orthorhombic MgGa [Pmma] was studied in r2SCAN, for the best-conducting or the mean polarisation, where its lowest plasmon energy (best-conducting or mean polarization) equals 13.60 eV.
Within GW (G₀W₀@r2SCAN), orthorhombic TiSnO₄ [Cmm2] is found to have a theoretical band gap of 3.92 eV.
Within DFT-r2SCAN, HfZr [P-6m2] is found to have an enthalpy of formation of -0.01 eV per atom.
Within DFT-r2SCAN, Li4HfTe2I4 [P2/m] is found to have an enthalpy of formation of -1.19 eV per atom.
cubic AgAu₂Zn [Fm3̄m] was studied in DFT-PBEsol, where its atomic volume equals 16.2 Å³ per atom.
tetragonal FeGaN₂ [I4̄2d] was studied in DFT-r2SCAN, where its m*_DOS,e equals 6.09 m_0, its m*e along the lightest axis equals 2.25 m_0, its electron effective mass in the heaviest direction equals 48.32 m_0, its energy of the next band above the CBM at the same k-point, relative to the CBM equals 0.65 eV, its hole DOS mass equals 2.85 m_0 and its effective hole mass mh* along the direction of smallest mass equals 1.12 m_0.
Within DFT-r2SCAN, rhombohedral NaPd₃ [R3̄m] is found to have a crystallographic density Dx of 8.06 g/cm³, an energy relative to competing phases of 61 meV per atom, a cohesion energy of 3.41 eV per atom and a DOS at EF of 0.67 per eV per atom.
Measurements on WO3 (monoclinic, P21/c) find a band gap of 2.8 eV. Within DFT-HSE06, WO3 [P21/c] is found to have a theoretical direct band gap of 3.09 eV.
Within r2SCAN+D4, trigonal Bi₂PtTeSe₄ [P3m1] is found to have a crystallographic density Dx of 8.09 g/cm³.
ZrPtSn [F-43m] was studied in DFT-r2SCAN, where its high-frequency dielectric constant equals 15.48.
orthorhombic HfAl₆ [Cmmm] was studied in DFT-r2SCAN, where its atomic volume equals 16.5 Å³ per atom.
Within DFT-r2SCAN, triclinic Ag₂Mo₂O₇ (disilver dimolybdate) [P1̄] is found to have a net magnetization of 0.00 Bohr magnetons per atom.
Within the Wannier-Mott model (on r2SCAN's masses and permittivity), CsNaSe [P4/nmm] is found to have an exciton binding energy in the hydrogenic Wannier model of 0.208 eV and a Wannier exciton Bohr radius aX of 9.1 Å.
hexagonal ThTcH₄ [P6̄m2] was studied in DFT-r2SCAN, where its crystallographic density Dx equals 9.20 g/cm³, its energy relative to competing phases equals 346 meV per atom, its cohesion energy equals 3.70 eV per atom and its DOS at EF equals 0.38 per eV per atom.
cubic Sc₃BSb [Pm3̄m] was studied in linear response in PBEsol, where its electron-phonon coupling strength equals 0.23.
Within r2SCAN, harmonic, rhombohedral BaPtHI [R3m] (element: Ba) is found to have a min ω_opt(Γ) (r2SCAN, < 0 if imaginary) of 52 cm-1, a highest Γ-point phonon frequency without LO-TO splitting (r2SCAN) of 2146 cm-1, a minimum r2SCAN phonon frequency at cell-doubling zone-boundary points (negative if imaginary) of 12 cm-1, a frequency of the leading phonon instability in r²SCAN (negative, 0 if no mode is unstable) of 0 cm-1, an ω_max (r2SCAN) of 2155 cm-1 and a phonon DOS centroid (r2SCAN) of 343 cm-1.